NbBr5 adsorbed on Si-terminated NbSi2(10-12) precovered with 6.5 CH3 per nm² (1.53 nm² cell) was studied in rev-vdW-DF2 (remark: the surface itself rearranges; includes a transfer of charge that depends on the cell, and is probably overstated; it may split as it lands; may include a further rebuilding of the surface), where its d_max(Nb-Br) within the adsorbate equals 2.53 Å.